formula & symmetry & system & method & result \\
\hline
MgIrZn & I4mm & - & rSCAN & near-Fermi-level density of states (DOS, window half-width ≈ 0.2 eV) 0.240 states/eV per atom; Fermi velocity averaged over the Fermi surface 8.003 10⁵ m/s \\
ZrRuZn$_{2}$ & P4/mmm & - & r²SCAN+SOC & near-Fermi-level density of states (DOS, window half-width ≈ 0.2 eV) 0.557 states/eV per atom; Fermi velocity averaged over the Fermi surface 5.014 10⁵ m/s \\
TiCuRhGa & F-43m & - & GGA-PBEsol & near-Fermi-level density of states (DOS, window half-width ≈ 0.2 eV) 0.805 states/eV per atom; Fermi velocity averaged over the Fermi surface 2.817 10⁵ m/s; Hill-averaged shear modulus G$_{H}$ 36.73 GPa; Hill-averaged Young's modulus 103.2 GPa; polarization-averaged intraband plasma energy 3.725 eV; product of resistivity and electron mean free path, averaged over directions 10.85 10⁻¹⁶ Ω m² \\
TaVB$_{4}$ & Immm & - & r²SCAN & near-Fermi-level density of states (DOS, window half-width ≈ 0.2 eV) 0.378 states/eV per atom; polarization-averaged intraband plasma energy 6.151 eV; product of resistivity and electron mean free path, averaged over directions 7.609 10⁻¹⁶ Ω m² \\
Ta2W4Mo & R-3m & +1.6% uniaxial strain along [0001] & r²SCAN+SOC & near-Fermi-level density of states (DOS, window half-width ≈ 0.2 eV) 0.338 states/eV per atom; E$_{strain}$ 3.141 meV per atom; stress along the uniaxial loading direction (positive for tension) 3.845 GPa \\
NiCu$_{3}$In$_{2}$ & P-3m1 & +1.2% biaxial strain parallel to (10-10) & BLYP & near-Fermi-level density of states (DOS, window half-width ≈ 0.2 eV) 0.326 states/eV per atom; E$_{strain}$ 1.751 meV per atom; mean in-plane normal stress in the tension-positive convention 1.151 GPa \\
Mo$_{3}$S$_{3}$Se$_{2}$Te & P3m1 & - & HSE & near-Fermi-level density of states (DOS, window half-width ≈ 0.2 eV) 0.296 states/eV per atom \\
BaLu$_{2}$Se$_{3}$ & P-3m1 & - & WC & near-Fermi-level density of states (DOS, window half-width ≈ 0.2 eV) 0.417 states/eV per atom \\
TaRh$_{3}$ & P6$_{3}$/mmc & - & vdW-DF3-opt1 & near-Fermi-level density of states (DOS, window half-width ≈ 0.2 eV) 0.672 states/eV per atom \\
InGa3BAs5 & R3m & - & optPBE-vdW & near-Fermi-level density of states (DOS, window half-width ≈ 0.2 eV) 0.031 states/eV per atom \\
MoRh$_{6}$Sn & P4/mmm & - & HSE & near-Fermi-level density of states (DOS, window half-width ≈ 0.2 eV) 0.456 states/eV per atom \\
IrNi$_{5}$ & Cmmm & - & BEEF-vdW & near-Fermi-level density of states (DOS, window half-width ≈ 0.2 eV) 1.556 states/eV per atom; DOS spin polarization near E$_{F}$ -48.29 %; maximum spin magnetic moment on a single atom 0.681 μB \\
YPd & Cmcm & - & GGA-PBEsol & near-Fermi-level density of states (DOS, window half-width ≈ 0.2 eV) 0.657 states/eV per atom; Fermi velocity averaged over the Fermi surface 4.669 10⁵ m/s \\
RuGe$_{2}$ & C2/m & under 20 GPa pressure & WC & near-Fermi-level density of states (DOS, window half-width ≈ 0.2 eV) 0.193 states/eV per atom \\
Ca$_{2}$IrSi & Amm2 & - & rev-vdW-DF2 & near-Fermi-level density of states (DOS, window half-width ≈ 0.2 eV) 0.542 states/eV per atom; Fermi velocity averaged over the Fermi surface 3.769 10⁵ m/s \\
orthorhombic Cu$_{3}$Ge & - & -0.75% biaxial strain parallel to (001) & PBEsol+D3(BJ) & near-Fermi-level density of states (DOS, window half-width ≈ 0.2 eV) 0.272 states/eV per atom \\